{"formula": "amorphous SiO2 with 4.1 OH/nm²", "case": "reaction O-H* + HfCp(NMe2)3 → O-Hf(C5H5)(NMe2)2* + HNMe2 (HfCp(NMe2)3 = (cyclopentadienyl)tris(dimethylamido)hafnium) at a full inhibitor layer of trimethoxy(phenyl)silane (bound by SiPh(OMe)3 + H* → SiC8H11O2* + CH4O; 2.1 per nm²), surface cell area 1.45 nm², p = 10 Pa", "xc": "transition-state theory on rev-vdW-DF2//r2SCAN+rVV10", "remark": "not checked against measurements; an unconfirmed saddle; one patch of a glass that a learned potential made; the slab has a lower form; with estimated vibrations", "Arrhenius activation energy of the reaction from the adsorbed state at 250 °C [eV]": 1.32, "log10 k_fwd (k_fwd in s⁻¹, adsorbed reactant) at 250 °C": -4.1, "base-10 logarithm of the reverse rate coefficient in s⁻¹ at 250 °C": 10.8, "log10 of the reactive sticking probability at 250 °C": -17.8}
{"formula": "β-Si3N4(0001) surface terminated with 6.0 OH nm⁻² and 6.0 NH nm⁻²", "case": "reaction O-H* + Hf(OiPr)4 → O-Hf(OiPr)3* + iPrOH (Hf(OiPr)4 = tetraisopropoxohafnium), surface cell area 1.50 nm², p = 10 Pa", "xc": "transition-state theory on ωB97M-V//r2SCAN+rVV10", "remark": "r2SCAN+rVV10 missed its lab check on sticking probabilities; the slab has a lower form", "Arrhenius activation energy of the reaction from the adsorbed state at 250 °C [eV]": 0.38, "log10 k_fwd (k_fwd in s⁻¹, adsorbed reactant) at 250 °C": 9.1, "base-10 logarithm of the reverse rate coefficient in s⁻¹ at 250 °C": 9.4, "log10 of the reactive sticking probability at 250 °C": 0.0}
{"formula": "Mo (110), bare", "case": "reaction MoO2Br2 → MoO2Br* + Br* at a full inhibitor layer of bis(dimethylamino)dimethylsilane (bound by SiMe2(NMe2)2 → SiC6H17N2* + ½ H2; 2.0 per nm²), surface cell area 1.54 nm², p = 10 Pa", "xc": "transition-state theory on r2SCAN+rVV10", "remark": "not checked against measurements; from a constrained structure, not a true saddle; the adsorbed precursor is ionized, so this holds only at about one per cell; the inhibitors move aside, over an unknown barrier; the rate leaves out the wait in a deeper state, so may be far too fast; the top may be a constrained point on the way into the layer; with estimated vibrations", "Arrhenius activation energy of the reaction from the adsorbed state at 400 °C [eV]": 0.16, "log10(ν / s⁻¹) of the reaction out of the adsorbed state at 400 °C": 12.4, "log10 k_fwd (k_fwd in s⁻¹, adsorbed reactant) at 400 °C": 11.1}
{"formula": "W (110), bare", "case": "reaction HfCpCl3 → C5H4Cl3Hf* + H* (by C-H scission; HfCpCl3 = trichloro(cyclopentadienyl)hafnium) at a full inhibitor layer of bis(dimethylamino)dimethylsilane (bound by SiMe2(NMe2)2 → SiC4H12N* + C2H6N*; 1.3 per nm²), surface cell area 1.48 nm², p = 10 Pa", "xc": "transition-state theory on rev-vdW-DF2//r2SCAN+rVV10", "remark": "not checked against measurements; the inhibitors move aside, over an unknown barrier; with estimated vibrations", "Arrhenius activation energy of the reaction from the adsorbed state at 250 °C [eV]": 1.45, "log10 k_fwd (k_fwd in s⁻¹, adsorbed reactant) at 250 °C": -1.7, "base-10 logarithm of the reverse rate coefficient in s⁻¹ at 250 °C": 5.4, "log10 of the reactive sticking probability at 250 °C": -16.0}
{"formula": "amorphous HfO2 with 6.7 OH per nm²", "case": "reaction O-H* + Ti(NMe2)4 → O-Ti(NMe2)3* + HNMe2 (Ti(NMe2)4 = tetrakis(dimethylamido)titanium), 1.19 nm² cell, gas at 10 Pa", "xc": "transition-state theory on HSE06-D3(BJ)//r2SCAN+rVV10", "remark": "r2SCAN+rVV10 missed its lab check on sticking probabilities; includes a rearrangement of the surface; one patch of a glass that a learned potential made; other bonds change too", "Arrhenius activation energy of the reaction from the adsorbed state at 250 °C [eV]": 0.08, "log10 k_fwd (k_fwd in s⁻¹, adsorbed reactant) at 250 °C": 11.8}
{"formula": "bare TiN(100)", "case": "reaction Zr(NMe2)4 → C8H23N4Zr* + H* (by C-H scission, on the surface's metal atoms; Zr(NMe2)4 = tetrakis(dimethylamido)zirconium) at a full inhibitor layer of bis(dimethylamino)dimethylsilane (bound by SiMe2(NMe2)2 → SiC4H12N* + C2H6N*; 1.1 per nm²), less one molecule per cell,, 1.78 nm² cell, gas at 10 Pa", "xc": "transition-state theory on optB88-vdW//r2SCAN+rVV10", "remark": "not checked against measurements; its electronic state is in doubt; with estimated vibrations", "Arrhenius activation energy of the reaction from the adsorbed state at 250 °C [eV]": 1.42, "log10 k_fwd (k_fwd in s⁻¹, adsorbed reactant) at 250 °C": -0.6, "base-10 logarithm of the reverse rate coefficient in s⁻¹ at 250 °C": 6.6, "log10 of the reactive sticking probability at 250 °C": 0.0}
{"formula": "bare Ru(0001)", "case": "reaction [C6H13S]* + HfCl4 → Cl* + [C6H13S]HfCl3* at a full inhibitor layer of hexanethiol (bound by HexSH → C6H13S* + ½ H2; 5.7 per nm²), less one molecule per cell,, 1.57 nm² cell, gas at 10 Pa", "xc": "transition-state theory on rev-vdW-DF2//r2SCAN+rVV10", "remark": "not checked against measurements; from a constrained structure, not a true saddle; the top may be a constrained point on the way into the layer; with estimated vibrations", "Arrhenius activation energy of the reaction from the adsorbed state at 250 °C [eV]": 0.98, "log10 k_fwd (k_fwd in s⁻¹, adsorbed reactant) at 250 °C": 2.6, "base-10 logarithm of the reverse rate coefficient in s⁻¹ at 250 °C": 0.6, "log10 of the one-way (forward) rate per site in s⁻¹ at 250 °C, with no reverse reaction": -6.5}
{"formula": "amorphous Al2O3 with 7.2 OH/nm²", "case": "reaction [C5H7O2]* + Mo(CO)6 → [C5H7O2]Mo(CO)5* + CO at a full inhibitor layer of acetylacetone (enol) (bound by Hacac + OH* → C5H7O2* + H2O; 3.6 per nm²), surface cell area 1.11 nm², p = 10 Pa", "xc": "transition-state theory on HSE06-D3(BJ)//r2SCAN+rVV10", "remark": "not checked against measurements; one patch of a glass that a learned potential made; the slab has a lower form; with estimated vibrations", "Arrhenius activation energy of the reaction from the adsorbed state at 250 °C [eV]": 1.28, "log10 k_fwd (k_fwd in s⁻¹, adsorbed reactant) at 250 °C": 0.6, "base-10 logarithm of the reverse rate coefficient in s⁻¹ at 250 °C": 9.1, "log10 of the reactive sticking probability at 250 °C": -12.1}
{"formula": "Cu (111), bare", "case": "reaction Ru(EtCp)2 → C14H17Ru* + H* (by C-H scission; Ru(EtCp)2 = bis(ethylcyclopentadienyl)ruthenium) at a full inhibitor layer of 2,2,6,6-tetramethyl-3,5-heptanedione (enol) (bound by Hthd → C11H19O2* + ½ H2; 1.3 per nm²), less one molecule per cell,, surface cell area 1.48 nm², p = 10 Pa", "xc": "transition-state theory on r2SCAN+rVV10", "remark": "not checked against measurements; an unconfirmed saddle; the inhibitors move aside, over an unknown barrier; with estimated vibrations", "Arrhenius activation energy of the reaction from the adsorbed state at 250 °C [eV]": 1.29, "log10(ν / s⁻¹) of the reaction out of the adsorbed state at 250 °C": 13.9, "log10 k_fwd (k_fwd in s⁻¹, adsorbed reactant) at 250 °C": 1.5, "log10 of the reactive sticking probability at 250 °C": -6.5}
{"formula": "amorphous Ta2O5 with 4.7 OH per nm²", "case": "reaction O-H* + MoO2Cl2 → O-MoO2Cl* + HCl at a full inhibitor layer of butylphosphonic acid (bound by BuPO3H2 + OH* → PC4H10O3* + H2O; 4.7 per nm²), less one molecule per cell,, 1.27 nm² cell, gas at 10 Pa", "xc": "transition-state theory on r2SCAN+rVV10", "remark": "not checked against measurements; one patch of a glass that a learned potential made; the reference layer relaxed to a lower form; the slab has a lower form; with estimated vibrations", "Arrhenius activation energy of the reaction from the adsorbed state at 400 °C [eV]": 1.92, "log10(ν / s⁻¹) of the reaction out of the adsorbed state at 400 °C": 13.2, "log10 k_fwd (k_fwd in s⁻¹, adsorbed reactant) at 400 °C": -1.1, "base-10 logarithm of the reverse rate coefficient in s⁻¹ at 400 °C": 7.4, "log10 of the reactive sticking probability at 400 °C": -10.0}